Computed values

r2SCAN meta-GGA run on rhombohedral lanthanum rhodium oxide (La3RhO6) (space group #148) finished: mean atoms-in-molecules (AIM) charge on La = 2.10 e, mean atoms-in-molecules (AIM) charge on Rh = 1.27 e, mean atoms-in-molecules (AIM) charge on O = -1.26 e
r2SCAN meta-GGA run on tetragonal lithium iron arsenide (space group #129) finished: mean atoms-in-molecules (AIM) charge on Li = 0.88 e, mean atoms-in-molecules (AIM) charge on Fe = 0.40 e, mean atoms-in-molecules (AIM) charge on As = -1.28 e
r2SCAN meta-GGA run on orthorhombic Mg7Ag2Au2 intermetallic (space group #44) finished: mean atoms-in-molecules (AIM) charge on Mg = 1.50 e, mean atoms-in-molecules (AIM) charge on Ag = -1.93 e, mean atoms-in-molecules (AIM) charge on Au = -3.30 e
r²SCAN+rVV10 run on trigonal cesium lead cadmium bromide (Cs3Pb2CdBr9) (space group #164) finished: mean atoms-in-molecules (AIM) charge on Cs = 0.88 e, mean atoms-in-molecules (AIM) charge on Pb = 1.19 e, mean atoms-in-molecules (AIM) charge on Cd = 1.09 e, mean atoms-in-molecules (AIM) charge on Br = -0.68 e
r2SCAN meta-GGA run on Ca3Zn2In2 (space group Cmmm) finished: mean atoms-in-molecules (AIM) charge on Ca = 1.32 e, mean atoms-in-molecules (AIM) charge on Zn = -0.75 e, mean atoms-in-molecules (AIM) charge on In = -1.24 e
r2SCAN meta-GGA run on rhombohedral Tl6TeO12 (space group #148) finished: mean atoms-in-molecules (AIM) charge on Tl = 1.67 e, mean atoms-in-molecules (AIM) charge on Te = 3.38 e, mean atoms-in-molecules (AIM) charge on O = -1.12 e
r2SCAN meta-GGA run on hexagonal zirconium gold aluminum nitride (Zr4AuAlN2) (space group #187) finished: mean atoms-in-molecules (AIM) charge on Zr = 1.59 e, mean atoms-in-molecules (AIM) charge on Au = -1.48 e, mean atoms-in-molecules (AIM) charge on Al = -0.97 e, mean atoms-in-molecules (AIM) charge on N = -1.96 e
r2SCAN meta-GGA run on RbNa2NbO4 (space group I-42m) finished: mean atoms-in-molecules (AIM) charge on Rb = 0.84 e, mean atoms-in-molecules (AIM) charge on Na = 0.88 e, mean atoms-in-molecules (AIM) charge on Nb = 2.63 e, mean atoms-in-molecules (AIM) charge on O = -1.31 e
r²SCAN+rVV10 run on orthorhombic gallium(I) tetrachloroaluminate (space group #52) finished: mean atoms-in-molecules (AIM) charge on Ga = 0.79 e, mean atoms-in-molecules (AIM) charge on Al = 2.46 e, mean atoms-in-molecules (AIM) charge on Cl = -0.81 e
r2SCAN meta-GGA run on monoclinic palladium silver arsenide (Pd8AgAs2) (space group #12) finished: mean atoms-in-molecules (AIM) charge on Pd = -0.08 e, mean atoms-in-molecules (AIM) charge on Ag = 0.09 e, mean atoms-in-molecules (AIM) charge on As = 0.26 e
r2SCAN meta-GGA run on cubic molybdenum iron nitride (Mo3Fe2N) (space group #213) finished: mean atoms-in-molecules (AIM) charge on Mo = 0.61 e, mean atoms-in-molecules (AIM) charge on Fe = -0.13 e, mean atoms-in-molecules (AIM) charge on N = -1.55 e
r²SCAN+rVV10 run on Ca2N (space group R-3m) finished: mean atoms-in-molecules (AIM) charge on Ca = 1.04 e, mean atoms-in-molecules (AIM) charge on N = -2.07 e
r2SCAN meta-GGA run on orthorhombic IrCu5Ga2 intermetallic (space group #55) finished: mean atoms-in-molecules (AIM) charge on Ir = -0.94 e, mean atoms-in-molecules (AIM) charge on Cu = 0.01 e, mean atoms-in-molecules (AIM) charge on Ga = 0.44 e
r2SCAN meta-GGA run on Zr2C (space group R-3m) finished: mean atoms-in-molecules (AIM) charge on Zr = 1.16 e, mean atoms-in-molecules (AIM) charge on C = -2.31 e
r2SCAN meta-GGA run on tetragonal strontium ruthenium rhodium silicide (Sr2RuRh3Si4) (space group #115) finished: mean atoms-in-molecules (AIM) charge on Sr = 1.39 e, mean atoms-in-molecules (AIM) charge on Ru = -0.98 e, mean atoms-in-molecules (AIM) charge on Rh = -1.01 e, mean atoms-in-molecules (AIM) charge on Si = 0.31 e
r2SCAN meta-GGA run on triclinic cesium rubidium gold oxide (CsRb6Au2O) (space group #1) finished: mean atoms-in-molecules (AIM) charge on Cs = 0.08 e, mean atoms-in-molecules (AIM) charge on Rb = 0.63 e, mean atoms-in-molecules (AIM) charge on Au = -1.10 e, mean atoms-in-molecules (AIM) charge on O = -1.49 e
r2SCAN meta-GGA run on monoclinic BiSiF7 (space group #4) finished: mean atoms-in-molecules (AIM) charge on Bi = 2.38 e, mean atoms-in-molecules (AIM) charge on Si = 3.42 e, mean atoms-in-molecules (AIM) charge on F = -0.83 e
r2SCAN meta-GGA run on Ca2RhC2 (space group P-3m1) finished: mean atoms-in-molecules (AIM) charge on Ca = 1.39 e, mean atoms-in-molecules (AIM) charge on Rh = -0.97 e, mean atoms-in-molecules (AIM) charge on C = -0.90 e
r²SCAN+U run on Li4CoMnO6 (space group C2) finished: mean atoms-in-molecules (AIM) charge on Li = 0.90 e, mean atoms-in-molecules (AIM) charge on Co = 1.66 e, mean atoms-in-molecules (AIM) charge on Mn = 1.99 e, mean atoms-in-molecules (AIM) charge on O = -1.21 e
r2SCAN meta-GGA run on orthorhombic Sc6RhAl5 intermetallic (space group #65) finished: mean atoms-in-molecules (AIM) charge on Sc = 1.37 e, mean atoms-in-molecules (AIM) charge on Rh = -2.16 e, mean atoms-in-molecules (AIM) charge on Al = -1.21 e
r2SCAN meta-GGA run on NaIn(TeO3)2 (space group Pbca) finished: mean atoms-in-molecules (AIM) charge on Na = 0.90 e, mean atoms-in-molecules (AIM) charge on In = 2.03 e, mean atoms-in-molecules (AIM) charge on Te = 2.34 e, mean atoms-in-molecules (AIM) charge on O = -1.27 e
r²SCAN+U+rVV10 run on monoclinic Cu3(TeO3)2Br2 (space group #12) finished: mean atoms-in-molecules (AIM) charge on Cu = 1.21 e, mean atoms-in-molecules (AIM) charge on Te = 2.28 e, mean atoms-in-molecules (AIM) charge on Br = -0.58 e, mean atoms-in-molecules (AIM) charge on O = -1.17 e
r²SCAN+rVV10 run on triclinic C9H11NOS (space group #2) finished: mean atoms-in-molecules (AIM) charge on C = 0.17 e, mean atoms-in-molecules (AIM) charge on H = 0.09 e, mean atoms-in-molecules (AIM) charge on O = -1.16 e, mean atoms-in-molecules (AIM) charge on N = -1.32 e, mean atoms-in-molecules (AIM) charge on S = -0.03 e
r2SCAN meta-GGA run on monoclinic Pd4In intermetallic (space group #12) finished: mean atoms-in-molecules (AIM) charge on Pd = -0.21 e, mean atoms-in-molecules (AIM) charge on In = 0.83 e
r2SCAN meta-GGA run on Nb2GaN (space group P63/mmc) finished: mean atoms-in-molecules (AIM) charge on Nb = 1.10 e, mean atoms-in-molecules (AIM) charge on Ga = -0.53 e, mean atoms-in-molecules (AIM) charge on N = -1.68 e
r2SCAN meta-GGA run on orthorhombic LaAg2 intermetallic (space group #74) finished: mean atoms-in-molecules (AIM) charge on La = 1.45 e, mean atoms-in-molecules (AIM) charge on Ag = -0.73 e
r2SCAN meta-GGA run on orthorhombic yttrium nickel phosphide (Y2Ni3P) (space group #69) finished: mean atoms-in-molecules (AIM) charge on Y = 1.73 e, mean atoms-in-molecules (AIM) charge on Ni = -0.76 e, mean atoms-in-molecules (AIM) charge on P = -1.18 e
r2SCAN meta-GGA run on tetragonal LaNiAgSn2 intermetallic (space group #129) finished: mean atoms-in-molecules (AIM) charge on La = 1.52 e, mean atoms-in-molecules (AIM) charge on Ni = -0.66 e, mean atoms-in-molecules (AIM) charge on Ag = -0.44 e, mean atoms-in-molecules (AIM) charge on Sn = -0.21 e
r2SCAN meta-GGA run on Ni2Rh4IrPt (space group P4/mmm) finished: mean atoms-in-molecules (AIM) charge on Ni = 0.32 e, mean atoms-in-molecules (AIM) charge on Rh = -0.01 e, mean atoms-in-molecules (AIM) charge on Ir = -0.20 e, mean atoms-in-molecules (AIM) charge on Pt = -0.42 e
r2SCAN meta-GGA run on Pd2P2O7 (space group C2/c) finished: mean atoms-in-molecules (AIM) charge on Pd = 1.07 e, mean atoms-in-molecules (AIM) charge on P = 3.86 e, mean atoms-in-molecules (AIM) charge on O = -1.41 e
r2SCAN meta-GGA run on hexagonal scandium tin silicide (Sc6Sn2Si) (space group #189) finished: mean atoms-in-molecules (AIM) charge on Sc = 1.29 e, mean atoms-in-molecules (AIM) charge on Sn = -2.43 e, mean atoms-in-molecules (AIM) charge on Si = -2.88 e
r2SCAN meta-GGA run on orthorhombic cerium monosilicide (space group #62) finished: mean atoms-in-molecules (AIM) charge on Ce = 1.19 e, mean atoms-in-molecules (AIM) charge on Si = -1.19 e